First-principles data

fluorinated monoclinic ZrO2(-111), with 18.0 F per nm², reaction Zr* + 4 F* + DME(g) → Zr vacancy + ZrF4(DME)(g) (DME = 1,2-dimethoxyethane) at a top Zr atom (originally bonded to 6 F; already out on the surface, 6.4 Å from its lattice site), in a rebuilt form of the surface, 1.33 nm² cell by ωB97M-V//r2SCAN+rVV10 (remark: not checked against measurements; the surface has many rebuilt forms, and lower ones may exist; the surface is metastable, as it has a lower form) => overall ΔE per removed atom 1.09 eV